When Pt replacing Ge in ordered Ge$_{0.25}$Si$_{0.75}$ (space group P$\bar{4}$m2) (atomically ordered alloy) is calculated with r²SCAN, the distance from the Pt atom to its nearest neighbour, Si (charge +1) is 2.35 Å, the displacement of the Pt atom from the lattice site (charge +1) is 0.04 Å, the distance from the Pt atom to its nearest neighbour, Si (charge 0) is 2.34 Å, the displacement of the Pt atom from the lattice site (charge 0) is 0.03 Å, the distance from the Pt atom to its nearest neighbour, Si (charge -1) is 2.32 Å and the displacement of the Pt atom from the lattice site (charge -1) is 0.03 Å.

We ran PBEsol on rescaled r2SCAN geometries on an isolated 0.64 nm thick (0001) slab of Ru (space group P6$_3$/mmc) (3 atomic planes, ordered array of 7.9 N adatoms per nm² on the upper surface, at 300 K, current flow in the [11$\bar{2}$0] direction) (remark: not checked against measurements) and found that its ballistic conductance per width (Fermi level shifted by -0.2 eV) is 10.7 G₀/nm, its ballistic conductance per width (Fermi level shifted by -0.1 eV) is 11.7 G₀/nm, its ballistic conductance per width (Fermi level shifted by +0.1 eV) is 11.4 G₀/nm and its ballistic conductance per width (Fermi level shifted by +0.2 eV) is 11.1 G₀/nm.

We ran r2SCAN+rVV10 on the etch step *HfCl3 + HCl(g) → *HfCl3-Cl + H (on 1 O) (HCl splitting its H-Cl bond) on monoclinic HfO$_2$($\bar{1}$11) chlorinated to 2.3 terminal and 6.9 bridging Cl per square nanometre (surface unit cell of 1.31 nm²) (remark: includes the strain of a crowded layer) and found that its Bader charge of the reacting O atom at the transition state is -1.33 e, its Bader charge of the reacting Hf atom at the transition state is 2.63 e, its Bader charge of the reacting Cl atom at the transition state is -0.57 e and its Bader charge of the reacting H atom at the transition state is 0.54 e.

When an O atom (bonded to 2 In and 1 Zn at 2.00 to 2.14 Å) in amorphous InZnO_x (In/Zn = 1/1) (defect-free, melt-quenched sample 4) is calculated with r2SCAN with semicore states (remark: such values missed their lab check; a learned potential made the glass), the quadrupole coupling C_Q of ¹⁷O is 4.74 MHz.

When Ca-doped rocksalt ZnO with 8.33% of the cation sites substituted (fully relaxed Zn$_{44}$Ca$_4$O$_{48}$ supercell, one special quasi-random structure) is calculated with r2SCAN+rVV10, the effective coordination number of Zn is 5.9, the mean bond length of Zn is 2.134 Å, the effective coordination number of Ca is 6.0, the mean bond length of Ca is 2.269 Å, the effective coordination number of O is 5.9 and the mean bond length of O is 2.142 Å.

When Ga_i in amorphous SiO$_2$ (q = +3, average of the lowest-energy sites of the cells) is calculated with r²SCAN (remark: a learned potential made the glass), the Bader charge of Ga is 2.02 e and the net spin moment is 0 μB.

We ran HSE06+D3(BJ)//r2SCAN+rVV10 on a 2-atom Ru cluster on β-Si3N4(0001) with 6.0 Si-H and 6.0 NH per nm² (lowest form found, including any reaction with the surface) (remark: the same calculation in r2SCAN+rVV10 missed its lab check; it reacts with the surface, and a lower structure may well be missing) and found that its binding energy per atom against isolated adatoms (positive if bound) is 0.82 eV and its binding energy per atom against free atoms (positive if bound) is 3.26 eV.

When the reaction CrOCl$_3$(g) + e⁻ → CrCl$_3$(g) + O⁻(g) is calculated with ωB97M-V//ωB97X-D3(BJ) (remark: not checked against measurements; unsure, as CCSD(T) disagrees), the thermochemical threshold energy at 0 K is 2.07 eV.